DFT results

ωB97M-V//ωB97X-D3(BJ) predicts that the gas-phase dissociation ZrCp(NH2)⁻ → ZrCp + NH2⁻ (remark: not checked against measurements; a ground state's spin is unsure) has a dissociation energy D_0 of 4.15 eV.
rev-vdW-DF2//r2SCAN+rVV10 gives the etch step (*N)SnF3 + H2O(g) → *NH + SnF3(OH)(g) (H2O breaking the last Sn-N back bond; once the site has reacted with 2 HF; Sn in place of the reacting Si atom; the site also has a dative bond to *NH; the site also has a dative bond to *NH2) on β-phase Si3N4 (0001) surface functionalized with NH2 at 6.0 groups/nm² and NH at 6.0 groups/nm² (periodic slab with a lateral area of 1.50 nm²) (remark: r2SCAN+rVV10 missed its lab check on barriers) an activation energy from the adsorbed state of 1.30 eV, a transition state energy E_TS referenced to the free reactants of 0.79 eV, a reverse activation energy relative to the adsorbed products of 1.66 eV and an overall activation energy (maximum energy rise from any state to any later state, desorption included) of 2.19 eV.
RPBE ΔSCF on r2SCAN+rVV10 geometries gives a C atom (bonded to 3 H and Al) of gaseous methylaluminium (AlMe) (isolated molecule) (remark: its lab check passed, but lacked some of these elements) a C 1s XPS binding energy on the vacuum scale with single-line experimental calibration of 289.37 eV and a XPS chemical shift of C 1s vs. C bonded to 4 H in CH4(g) of -1.47 eV.
RPBE//rev-vdW-DF2 gives the elementary step SiH3Cl* → SiH2Cl* + H* on the Si termination of tetragonal MoSi2(112) at 12.1 nm⁻² O precoverage (simulation cell of 1.24 nm² in the surface plane) (remark: the layer has a lower arrangement that the search missed; the surface itself rearranges; may include a further rebuilding of the surface; it binds differently on the clean surface) an E_TS(covered) − E_TS(clean), both relative to the gas phase of 1.02 eV.
HSE06-D3//r2SCAN+rVV10 gives TaCl5 on Si0.5Ge0.5(100) whose Si–Ge dimers carry OH on Si and H on Ge, alternating sides along the row (intact molecule, surface coverage 0.82 nm^-2) (remark: not checked against measurements; one random arrangement of the alloy) an E_slab+ads − E_slab − E_ads,free of -1.53 eV.
transition-state theory on optB88-vdW//r2SCAN+rVV10 gives the reaction Ru(EtCp)2 → C14H17Ru* + H* (by C-H scission; Ru(EtCp)2 = bis(ethylcyclopentadienyl)ruthenium) at a full inhibitor layer of (dimethylamino)trimethylsilane (bound by SiMe3(NMe2) → SiC5H14N* + ½ H2; 2.0 per nm²), less one molecule per cell, on clean Co(0001) (1.47 nm² supercell, gas pressure 10 Pa) (remark: not checked against measurements; assumes that the H is carried off; the top may be a constrained point on the way into the layer; with estimated vibrations) a common logarithm of the net per-site reaction rate in s⁻¹ at 150 °C, competition from other reactions ignored of -0.5, a common logarithm of the net per-site reaction rate in s⁻¹ at 250 °C, competition from other reactions ignored of 1.2 and a common logarithm of the net per-site reaction rate in s⁻¹ at 350 °C, competition from other reactions ignored of 0.9.
r2SCAN predicts that a free-standing 1.29 nm thick (100) film of NiAl [Pm-3m] (9 atomic layers, both faces Al-terminated, with 6.1 H atoms/nm² adsorbed in an ordered layer on the top face, 300 K, current along [010], by projection on atomic spheres) has a fraction of the ballistic conductance carried by layer 6 from the top (Ni) of 19.5 %, a fraction of the ballistic conductance carried by layer 7 from the top (Al) of 1.9 %, a fraction of the ballistic conductance carried by layer 8 from the top (Ni) of 20.6 % and a fraction of the ballistic conductance carried by layer 9 from the top (Al) of 3.1 %.
scalar-relativistic r2SCAN predicts that an isolated pair of neutral Ge and Se atoms (lowest electronic state found, spin-unrestricted) has a net number of unpaired spins at a separation of 2 Å of 0.00.